DFT results

## In2GaAsSb2 in Pmn21, +1.2% uniaxial strain along [100]
r2SCANh results
remark: doubtful
calculated band gap: 0.4 eV

## NiPtSn2Zr2 in R3m, No. 160
AM05 results
calculated band gap: 0.7 eV